## HfSnS3Se (P3m1, #156), Cl substituting for S (ClS) (site 2 of 3), 1 in 12
PET-OMat-S+D3(BJ) (machine-learned potential) results
substitutional energy: -0.30 eV